compound; symmetry; case; functional; remark; result
gaseous SiH3(iBu); -; name: isobutylsilane; binary-encounter-Bethe (BEB) theory on G0W0 levels//ωB97X-D3(BJ); this method missed its lab check; peak electron-impact TICS 16.3 Å²
gas-phase dissociation VHEt3 → VHEt2 + C2H5; -; -; CCSD(T)//ωB97X-D3(BJ); "not checked against measurements; some of this molecule's thresholds have a large triples correction"; ΔE_diss(0 K) 1.96 eV
amorphous indium gallium zinc oxide with an atomic ratio of In:Ga:Zn = 1:2:1; -; O atom (bonded to 1 In and 2 Ga at 1.82 to 2.10 Å) (the 3rd highest in coupling of 3 such), defect-free, quenched sample 5; HSE06 on r²SCAN geometries; "such values missed their lab check; a learned potential made the glass"; ¹⁷O quadrupole coupling constant (C_Q) 4.09 MHz
amorphous indium-zinc oxide (5:1 In:Zn); -; "O atom (bonded to 3 In and 1 Zn; 2.94 Å from the defect) at an O vacancy with one H 2.3 Å away (charge -1; as H on metal; the missing O was bonded to 1 In and 2 Zn; the metals nearest to the vacant site are Zn at 1.5 Å, Zn at 1.6 Å, In at 1.8 Å, In at 3.0 Å and In at 3.7 Å)"; LAK on r²SCAN geometries; "such values missed their lab check; a learned potential made the glass; it may ionize in a larger cell; metals trap two of the electrons, and in HSE06 such forms are almost never as stable as charge +1"; ¹⁷O quadrupole coupling constant (C_Q) 1.87 MHz
NiSi (nickel monosilicide); Pnma; Be at an interstitial site (Be(i)); optB86b-vdW on r²SCAN geometries; not checked against measurements; solution energy of Be relative to bulk Be 1.03 eV
amorphous indium-zinc oxide (1:1 In:Zn); -; "Zn atom (neighbours O at 1.97, 1.99, 2.01 and 2.13 Å; nearest metal Zn at 2.85 Å; 2.23 Å from the defect) at interstitial H (charge +1; as a hydroxyl; nearest metals Zn at 2.2 Å, In at 2.6 Å, In at 2.7 Å, In at 2.7 Å and In at 2.9 Å)"; HSE06 ΔSCF on r²SCAN geometries; "not checked against measurements; a learned potential made the glass; without the cell's charged background, about 0.2 eV higher per unit of positive charge"; Zn 2p binding energy relative to the average for zinc in the defect-free film 0.31 eV
clean Al(110) surface after addition of 17.8 O/nm²; -; recoil ejection of O from the surface, kick along the outward normal to the O atom, which has 2 O-Al bonds to the surface and is outermost, 0.90 nm² cell at 0 K, one trajectory after a recoil of 10.77 eV; r²SCAN molecular dynamics; -; "kinetic energy of O along the surface normal at t = 4.84 fs 9.11 eV; kinetic energy of O along the surface normal at t = 10.46 fs 5.75 eV; kinetic energy of O along the surface normal at t = 16.51 fs 3.11 eV; kinetic energy of O along the surface normal at t = 26.49 fs 1.78 eV; kinetic energy of O along the surface normal at t = 39.3 fs 1.08 eV; kinetic energy of O along the surface normal at t = 55.28 fs 0.72 eV"
an O vacancy near the interface of HfO2 on In-terminated InP(001); -; 3.3 Å into the amorphous HfO2 from interface 1, the upper cation-terminated (001) face of InP against HfO2, at a site bonded to 4 Hf, Fermi level at the VBM of InP, against O2 molecules; HSE06; "one site in one model; not checked against measurements"; "defect formation energy E_f for q = +1 4.05 eV; defect formation energy E_f for q = 0 6.02 eV"
H-terminated Ge(110) except at the reaction site; -; "reaction AsH2* + H* → AsH* + H2(g) (elimination from an adsorbed fragment; the group's H leaves with the other site's H) at two bonded surface atoms (Ge-AsH2 and Ge-H), 1.36 nm² cell"; r²SCAN+rVV10; not checked against measurements; best-site reaction energy, products separated 1.28 eV
zinc-blende InP; F-43m; Si on In's site next to a vacancy of P, charge 0, Cs symmetry, local vibrational mode: the highest of 6; RPBE at r²SCAN's lattice; -; harmonic frequency calculated in the 64-atom host supercell with one k-point 376 cm⁻¹
missing In atom near the HfO2/InAs(001) interface, In-terminated on the InAs side; -; 0.2 Å into the InAs from interface 2, the lower cation-terminated (001) face of InAs against HfO2, at a site bonded to 2 As + 3 O; HSE06; "one site in one model; one charge is only metastable; includes a wider rearrangement of the stack; the defect moves or rebonds away from this site; not converged with the cell's size; this method missed its lab check"; "+1/-1 trap level above the InAs valence band edge 0.60 eV; E_C − E_t (+1/-1, InAs) -0.35 eV; thermodynamic transition level ε(+1/-1) relative to the valence band maximum of amorphous HfO2 2.76 eV; thermodynamic transition level (+1/-1), energy below the conduction band minimum of amorphous HfO2 2.80 eV; -2/-3 trap level above the InAs valence band edge 0.70 eV; E_C − E_t (-2/-3, InAs) -0.45 eV"
polar Pca2₁ phase of ZrO2 with 3.12 cat.% Sr and 3.12 cat.% W; -; stress-free, one quasi-random Zr30SrWO64 cell, uniform polarization reversal with oxygen crossing the cation planes, through Pbcm; r²SCAN+rVV10; -; "volume per cation at the transition state 33.36 Å³; calculated E_g (at the transition state) 2.84 eV"
SiF3-Ge(GeH3)3 cluster model of SiGe at the fourth transition state of its aqueous Si-Ge bond cleavage by OH⁻; -; "3 further explicit waters, etchant at 1 mol/L, associative path; at this point: H transfer"; ωB97M-V/SMD//B3LYP-D4; -; "charge of the central Si in Knizia's intrinsic atomic orbital scheme 2.02 e; IAO charge on the leaving Ge -0.43 e"
amorphous indium gallium zinc oxide with an atomic ratio of In:Ga:Zn = 5:1:6; -; "In atom (with a share of the trapped electrons; neighbours O at 2.08, 2.17, 2.23 and 2.39 Å; nearest metal In at 2.96 Å; 3.98 Å from the defect) at an O vacancy holding one H (charge -1; as H on metal; the missing O was bonded to 4 Zn; nearest metals Zn at 1.8 Å, Zn at 1.9 Å, Zn at 2.1 Å, Zn at 2.1 Å and Ga at 3.5 Å)"; LAK ΔSCF on r²SCAN geometries; "not checked against measurements; a learned potential made the glass; it may ionize in a larger cell; metals trap two of the electrons, and in HSE06 such forms are almost never as stable as charge +1; without the cell's charged background, about 0.2 eV higher per unit of positive charge"; In 3d binding energy relative to the average for indium in the defect-free film -1.02 eV
clean (101)-oriented anatase-type TiO2 surface; -; "surface Ti atom (bonded to 5 O, and to Cl of the adsorbate; 0.8 Å below the adsorbate-free surface's top heavy atom; one of 3 alike) beside intact adsorbed ZrCl4, coverage 0.86 per nm²"; r²SCAN ΔSCF on r²SCAN+rVV10 geometries; "its lab check passed, but had no case like this; less sure for a transition metal in a compound"; Ti 2p3/2 XPS shift due to initial-state effects, measured from the substrate's own peak 0.00 eV
Fd-3m diamond containing 2.8×10²¹ cm⁻³ of substitutional Ge (1.56% of all C sites); -; periodic array of neutral dopants, at the undoped r2SCAN lattice, no spin-orbit coupling; LAK on r²SCAN geometries; the same calculation in HSE06 missed its lab check; calculated dopant-induced band-gap change ΔE_g between host-derived band edges -0.250 eV
second transition state in the aqueous cleavage of the Sn-O bond of Sn(CH3)(OH)2-OSn(OH)2CH3 (a cluster model of a tin-oxo resist) by HF2⁻ with NH4⁺; -; "3 further explicit waters, etchant at 1 mol/L, its parts already together, a path on which the metal first binds the new group; at this point: Sn-F forms"; ωB97M-V/SMD//B3LYP-D4; -; Wiberg bond order of the Sn–F bond being formed 0.07
Ni at the Ir(111)/TaN(0001) coincidence interface with Ta-terminated WC-type TaN; -; one solute atom per 1.02 nm², matched at 16:13 surface cells, rotated by 13.9°, TaN strained by 2.7% and 2.7%; PBEsol; "the same calculation in r2SCAN missed its lab check; an idealized interface, with no sites tried inside the TaN; the conductor would break within itself first"; free-surface minus interface segregation energy per solute atom (Rice-Wang, negative = embrittling), with the solute on the Ir fracture surface 0.19 eV
A-type lanthanum oxide; -; F-on-O substitution (F(O)), on the O site with 6 La neighbours at a mean 2.73 Å, net spin 1 μB at charge 0 and 0 μB at charge -1, in a metastable form at charge -1; HISS; such barriers missed their lab check, and real ones can be far lower; E_b,n (classical, CC diagram, q = 0 before capture) 0.09 eV
BN; -; recoiling N atom, hexagonal BN structure, bonded to 3 B, 192-atom cell at 0 K, at r2SCAN+rVV10's lattice, kicked along [0 -1 1 0.32], 63° from pointing at a bonded neighbour, on a line that passes 1.2 Å from the B atom 2.6 Å ahead, one trajectory after a recoil of 24.8 eV; r²SCAN molecular dynamics; -; "instantaneous KE of the primary recoil (t = 2.43 fs) 21.63 eV; instantaneous KE of the primary recoil (t = 3.67 fs) 19.08 eV; instantaneous KE of the primary recoil (t = 5.63 fs) 15.27 eV; instantaneous KE of the primary recoil (t = 7.78 fs) 11.64 eV; instantaneous KE of the primary recoil (t = 12.04 fs) 7.33 eV; instantaneous KE of the primary recoil (t = 17.4 fs) 5.10 eV"
TaN (tantalum nitride); P-62m; C hopping between interstitial positions, at rest C takes a site of N and pushes that atom out, in the fastest direction, along [001]; r²SCAN+rVV10 + harmonic transition-state theory on rescaled r²SCAN geometries and vibrations; "not checked against measurements; the lowest interstitial has a host atom off its site, which may take a high barrier to reach; in the undisturbed crystal it would dissolve less, bind to vacancies much more strongly and perhaps move faster; one saddle of the network is mostly a move of host atoms, with an assumed prefactor; a lower path may have been missed; most of the impurity would be trapped at vacancies, so a measured diffusivity would be lower; reaching this path from the most stable site may cost more"; "common logarithm of the diffusion constant in m² s⁻¹ at 100 °C -72.9; common logarithm of the diffusion constant in m² s⁻¹ at 400 °C -43.6; common logarithm of the diffusion constant in m² s⁻¹ at 800 °C -30.0; apparent activation energy of the diffusion coefficient at 400 °C 4.86 eV; log₁₀[D₀/(m² s⁻¹)] at 400 °C -7.3"
NiSi2 (nickel disilicide); Fm-3m; additional atom of cadmium, having taken the site of one Si, which it pushed off; r2SCAN; -; "Cd Bader charge 0.28 e; Cd site moment, m(Cd) 0 μB; trace of the relaxation volume tensor 24.9 Å³; shortest Cd-Ni interatomic distance 2.53 Å; shortest Cd-Si interatomic distance 2.63 Å"
the reaction IrO(acac)* → Ir(acac)* + O* on Ir(100); -; acac: acetylacetonate; RPBE//rev-vdW-DF2; -; E_a from the adsorbed reactant 0.73 eV
Mo(110) (clean); -; "band of the C-H stretch of CH3 bonded to C (the higher in wavenumber of 2 such; 2 modes per cell) at the reacting site after the step SiH3(NiPr2) → SiH3* + NiPr2*, 1.1 nm² cell"; rev-vdW-DF2; "not checked against measurements; the product may have lower forms"; I_IR per cell (E ⊥ surface) 17 km/mol